Simulation summary

PET-OMAD-S (machine-learned potential) gives Ta2TiVC4 (010) in C2/m (film 6.1 angstroms in thickness) an E_surf of 3.58 J/m^2.
MACE-MPA-0 (machine-learned potential) predicts that the (110) surface of Fe2RhCo in Fm-3m (4.1 Å film) has an E_surf of 1.96 J/m^2.
GGA-PBEsol gives the (010) surface of Ga3AlP2As2 in Cm (7.9 Å film) an E_surf of 0.79 J/m^2.
GGA-PBE predicts that Ge3Si2C (100) in Imm2 (film 7.2 angstroms in thickness) (remark: doubtful: it includes the strain energy of another functional's geometry) has an E_surf of 0.82 J/m^2.
PBEsol+U predicts that copper chromium disulfide (11-20) in R3m (film 6.9 angstroms in thickness) (remark: doubtful: it includes the strain energy of another functional's geometry) has an E_surf of 0.83 J/m^2.
GGA-PBEsol gives Rb2PdAgF6 (100) in I4/mmm (film 9.2 angstroms in thickness) an E_surf of 0.35 J/m^2.
r²SCAN predicts that cubic dititanium carbide (001) (film 8.6 angstroms in thickness) (remark: doubtful: it includes the strain energy of another functional's geometry) has an E_surf of 2.05 J/m^2.
GGA-PBE gives Fe2CoMn (110) in P4/mmm (film 3.9 angstroms in thickness) (remark: doubtful: it includes the strain energy of another functional's geometry) an E_surf of 2.49 J/m^2.
EAM (force field) gives bcc tantalum (110) (film 18.5 angstroms in thickness) an E_surf of 1.76 J/m^2. In experiments on Ta (bcc, Im-3m), the mean surface energy is 2.8 J/m².
MACE-MPA-0 (machine-learned potential) predicts that iron (001) in Fm-3m (film 8.5 angstroms in thickness) has an E_surf of 2.26 J/m^2. Experiment gives Fe (δ, Im-3m) a mean surface energy of 2.08 J/m² (polycrystal).
MACE-MPA-0 (machine-learned potential) predicts that RuIr (10-10) in P-3m1 (film 4.7 angstroms in thickness) has an E_surf of 2.72 J/m^2.
GGA-PBE gives the (100) surface of Al3B2P5 in Imm2 (5.4 Å film) an E_surf of 0.96 J/m^2.
revPBE+D3(BJ) gives the (11-20) surface of Ca2Cl3Br in P-6m2 (7.1 Å film) (remark: doubtful: it includes the strain energy of another functional's geometry) an E_surf of 0.21 J/m^2.
GGA-PBEsol gives B2 TiRu (110) in Pm-3m (film 6.5 angstroms in thickness) an E_surf of 2.84 J/m^2.
PET-OMat-S (machine-learned potential) gives Cd2AsCl (11-20) in R3m (film 6.6 angstroms in thickness) an E_surf of 0.13 J/m^2.
MACE-MPA-0 (machine-learned potential) predicts that the (10-10) surface of HfReSi in P-62m (6.0 Å film) has an E_surf of 2.79 J/m^2.
PBEsol+D3(BJ) predicts that the (10-11) surface of hexagonal La2O2S in P-3m1 (9.3 Å film) (remark: doubtful: it includes the strain energy of another functional's geometry) has an E_surf of 0.96 J/m^2.
PBE+D3(BJ) predicts that the (100) surface of Ga2AlAs3 in Imm2 (8.1 Å film) (remark: doubtful: it includes the strain energy of another functional's geometry) has an E_surf of 0.88 J/m^2.
PET-OMAD-S (machine-learned potential) predicts that Sn2GeSeTe2 (11-20) in P3m1 (film 4.3 angstroms in thickness) has an E_surf of 0.25 J/m^2.
GGA-PBE gives delta′-LiAl3 (111) in Pm-3m (film 20.9 angstroms in thickness) an E_surf of 0.81 J/m^2.
optB88-vdW+U gives FeAs4 (001) in C2/c (film 20.7 angstroms in thickness) (remark: doubtful: it includes the strain energy of another functional's geometry) an E_surf of 0.98 J/m^2.
CHGNet 0.3.0 (machine-learned potential) gives orthorhombic platinum silicide (010) in Pnma (film 5.4 angstroms in thickness) an E_surf of 0.80 J/m^2.
PET-OMat-S+D3(BJ) (machine-learned potential) predicts that the (11-20) surface of BaSrO2 in R-3m (9.6 Å film) has an E_surf of 1.19 J/m^2.
GGA-PBEsol predicts that TiTaC (110) in Imma (film 6.5 angstroms in thickness) has an E_surf of 2.36 J/m^2.